r2SCAN+SOC gives V$_3$W$_5$ (110) (P4/mmm, tetragonal) (film 10.9 angstroms in thickness) (remark: doubtful: it includes the strain energy of another functional's geometry) a surface energy per unit area of 3.31 J m-2.
LAK predicts that Sr$_4$IrS$_6$ (R$\bar{3}$c, rhombohedral) has a computed electronic band gap of 0.00 eV.
r2SCAN gives Mg$_7$PbGe$_4$ (C2/m, monoclinic) (dopants on nearby sites) (remark: doubtful: the cells may differ in a second way, such as a distortion that only some of them made, so their differences needn't come from the stated change) an energy of the pair relative to the two isolated defects of 0.032 eV.
rMS-RPBEl predicts that TaNbZn6 (Pmm2) has an electronic DOS in a window of about ±0.4 eV centered on the Fermi energy of 0.532 states/eV per atom.
SG4 predicts that a Sn-for-Al substitution in Sr$_2$AlBiO$_6$ (P2$_1$/c, monoclinic) (1 in every 4 substituted) has a computed largest spacing between adjacent energy levels near the Fermi level of 2.067 eV and a computed HOMO-LUMO gap of 0.000 eV.
HSE03 predicts that a Pb-for-Al substitution (site 3 of 4) in Al$_4$Hf$_2$ZrC$_6$ (R3m, rhombohedral) (1 in every 16 substituted) has an electronic DOS in a window of about ±0.4 eV centered on the Fermi energy of 0.082 states/eV per atom.
PET-OMAD-S (machine-learned potential) gives SrRh$_2$Sn$_2$ (100) (P4/nmm, tetragonal) (film 6.8 angstroms in thickness) a surface energy per unit area of 1.02 J m-2.
r2SCAN predicts that TaMo$_6$ (100) (I4/mmm, tetragonal) (film 7.9 angstroms in thickness) has an average nearest-neighbour interatomic distance of 2.629 angstrom, a distance between the top and bottom atomic planes of the slab of 6.186 angstrom and a minimum nearest-neighbour distance of 2.558 angstrom.
HSE06 gives a neutral Cs vacancy in CsNaPtAs2 (C2/c) (30-atom cell) a computed largest spacing between adjacent energy levels near the Fermi level of 1.381 eV and a computed HOMO-LUMO gap of 0.000 eV.
PBEsol gives Ca5S4Se (C2/m) a formation energy per atom of -2.19 eV per atom.
r2SCAN predicts that Ca$_2$Pd$_2$SnGe$_3$ (Cm, monoclinic) has a crystallographic density D$_x$ of 6.464 g/cm^3, an average nearest-neighbour interatomic distance of 2.737 angstrom, an a of 10.78 angstrom, a b-axis length of 4.382 angstrom, a c-axis length of 6.849 angstrom and a ∠(a, c) of the conventional cell of 91.43 degrees.
r2SCAN predicts that IrAlO$_4$ (I4$_1$md, tetragonal) has an a of 6.255 angstrom and a c-axis length of 5.966 angstrom.
r2SCAN+D3(BJ) gives Ag$_2$TeI$_6$ (R$\bar{3}$, rhombohedral) a mean atomic volume of 35.7 Å^3/atom.
vdW-DF-cx predicts that MgCN$_2$ (11$\bar{2}$0) (P6$_3$/mmc, hexagonal) (film 8.1 angstroms in thickness) has an ionization energy of 5.22 eV.
r2SCAN gives PtBrCl$_2$ (C2/c, monoclinic) a mean bond length at the Cl site for 2-fold coordination of 2.485 angstrom.
r2SCAN+D3(BJ)-ATM gives Sc3Cu (Pnma) a formation energy per atom of -0.16 eV per atom.
HSE06 predicts that MgIrRhAl (F-43m) (remark: doubtful: it includes the strain energy of another functional's geometry) has a formation energy per atom of -0.96 eV per atom.
optPBE-vdW predicts that a neutral Li interstitial in YF$_3$ (P$\bar{3}$c1, trigonal) (F-rich case, periodic cell with 24 atoms) has a formation energy E$_f$ of 2.17 eV.
LDA predicts that YScInN$_3$ (P4/nmm, tetragonal) has an electron effective mass of 0.34 m₀.
r2SCAN gives a Ga-for-Zn substitution in MgCdZn$_2$Te$_4$ (Amm2, orthorhombic) (1 in every 8 substituted) a substitutional energy of 1.20 eV.
SG4 predicts that MgSn$_2$Sb$_2$ (100) (Cmc2$_1$, orthorhombic) (film 9.5 angstroms in thickness) (remark: doubtful: it includes the strain energy of another functional's geometry) has a surface energy per unit area of 0.46 J m-2.
PBEsol gives the (110) surface of RhCoZnSn (F-43m) (6.4 Å film) (remark: doubtful) a spin polarisation near the Fermi level of -39.31 %.
SOGGA gives the (010) surface of YScIn2N4 (P21/m) (8.3 Å film) an ionization energy of 3.89 eV.
r2SCAN predicts that quaternary Heusler TiFeCoSn (remark: doubtful) has a mean atomic volume of 14.0 Å^3/atom.